First-principles data

At the PBEsol level, ScMn$_{2}$Sb$_{2}$ in P-3m1 shows a crystallographic density D$_{x}$ of 6.235 g/cm³, a mean nearest-neighbor separation of 2.662 Å, an a-axis lattice constant of 4.271 Å, a length of lattice vector c of 6.717 Å and an average distance from the Sc site to its 6 nearest neighbors of 2.944 Å. According to PBEsol, Al$_{3}$PAs$_{2}$ in P6$_{3}$mc has a crystallographic density D$_{x}$ of 3.282 g/cm³, a mean nearest-neighbor separation of 2.414 Å, an a-axis lattice constant of 3.958 Å, a length of lattice vector c of 19.52 Å and an average distance from the Al site to its 4 nearest neighbors of 2.430 Å. At the PBEsol level, BaGaBO$_{3}$Cl$_{2}$ in P6$_{3}$/m shows a crystallographic density D$_{x}$ of 4.266 g/cm³, a mean nearest-neighbor separation of 1.909 Å, an a-axis lattice constant of 5.189 Å, a length of lattice vector c of 11.24 Å and an average distance from the Cl site to its first coordination shell of 2.398 Å. According to PBEsol, Ir$_{3}$Cu$_{5}$ in Cmm2 has a crystallographic density D$_{x}$ of 14.67 g/cm³, a mean nearest-neighbor separation of 2.552 Å, an a-axis lattice constant of 5.223 Å, a cell length b of 7.515 Å, a length of lattice vector c of 5.158 Å and an average distance from the Cu site to its 12 nearest neighbors of 2.615 Å. At the PBEsol level, GdLaPd$_{4}$ in F-43m (+2% (001) biaxial strain) shows a crystallographic density D$_{x}$ of 10.47 g/cm³, a mean nearest-neighbor separation of 2.839 Å, a min. La–1NN distance of 3.129 Å, a maximum first-shell bond length around lanthanum of 3.339 Å and a strain perpendicular to the (001) plane of -2.607 %. At the PBEsol level, Sc$_{2}$MnFeSi$_{2}$ in P-4m2 shows a crystallographic density D$_{x}$ of 4.676 g/cm³, a mean nearest-neighbor separation of 2.489 Å, an a-axis lattice constant of 3.713 Å, a length of lattice vector c of 6.616 Å and an average distance from the Sc site to its 8 nearest neighbors of 2.817 Å. At the PBE level, Au$_{4}$Al$_{5}$Ga$_{3}$ in P-42m (ordered P-42m structure with 58% unlike-atom pairs) shows a crystallographic density D$_{x}$ of 8.320 g/cm³, a mean nearest-neighbor separation of 2.627 Å, an a-axis lattice constant of 6.072 Å and a length of lattice vector c of 6.128 Å. According to PBE, KInTe2 in I4/mcm has a crystallographic density D$_{x}$ of 4.730 g/cm³, a mean nearest-neighbor separation of 3.067 Å, an a-axis lattice constant of 8.796 Å, a length of lattice vector c of 7.426 Å and an average distance from the K site to its 10 nearest neighbors of 3.737 Å. Measurements on it find a = 8.52, c = 7.39 Å. At the PBEsol level, rhombohedral Li2TiMoO6 in R3, #146 shows a crystallographic density D$_{x}$ of 4.065 g/cm³, a mean nearest-neighbor separation of 1.874 Å, an a-axis lattice constant of 5.051 Å, a length of lattice vector c of 14.07 Å and an average distance from the Ti site to its 6 nearest neighbors of 1.977 Å. At the PBEsol level, PdSn in R-3m shows a crystallographic density D$_{x}$ of 10.06 g/cm³, a mean nearest-neighbor separation of 2.790 Å, an a-axis lattice constant of 3.207 Å, a length of lattice vector c of 12.52 Å and a minimum Pd–neighbor distance d$_{min}$ of 2.790 Å. According to PBEsol, Pb$_{4}$SnTe$_{5}$ in R-3m has a crystallographic density D$_{x}$ of 7.985 g/cm³, a mean nearest-neighbor separation of 3.199 Å, an a-axis lattice constant of 4.533 Å, a length of lattice vector c of 55.58 Å and an average distance from the Te site to its 6 nearest neighbors of 3.207 Å. At the LDA level, ZnZr$_{2}$ in I4/mmm shows a crystallographic density D$_{x}$ of 7.265 g/cm³, a mean nearest-neighbor separation of 2.885 Å, an a-axis lattice constant of 3.020 Å, a length of lattice vector c of 12.42 Å and an average distance from the Zn site to its 12 nearest neighbors of 2.930 Å. Experimentally, ZnZr2 (I4/mmm) has a = 3.3, c = 11.26 Å (MoSi2 type). According to PBE, In$_{6}$AlAs$_{7}$ in R3m has a crystallographic density D$_{x}$ of 5.126 g/cm³, a mean nearest-neighbor separation of 2.632 Å, an a-axis lattice constant of 4.330 Å, a length of lattice vector c of 74.24 Å and an average distance from the Al site to its 4 nearest neighbors of 2.568 Å. According to PBE, zinc blende GaP in F-43m has a crystallographic density D$_{x}$ of 4.012 g/cm³, a mean nearest-neighbor separation of 2.383 Å, an a-axis lattice constant of 5.504 Å and a minimum Ga–neighbor distance d$_{min}$ of 2.383 Å. Measurements on it find a density of 4.13 g/cm³ (zincblende, 300 K) and a = 5.451 Å (cubic, 300 K). At the rev-vdW-DF2 level, SnGeTe$_{2}$ in Pmc2$_{1}$ shows a crystallographic density D$_{x}$ of 6.183 g/cm³, a mean nearest-neighbor separation of 2.839 Å, an a-axis lattice constant of 4.317 Å, a cell length b of 4.641 Å, a length of lattice vector c of 11.97 Å and an average distance from the Te site to its 3 nearest neighbors of 2.916 Å. According to rev-vdW-DF2, Sn$_{2}$Pd in I4/mmm has a crystallographic density D$_{x}$ of 8.662 g/cm³, a mean nearest-neighbor separation of 2.885 Å, an a-axis lattice constant of 3.252 Å, a length of lattice vector c of 12.47 Å and an average distance from the Sn site to its 4 nearest neighbors of 2.885 Å.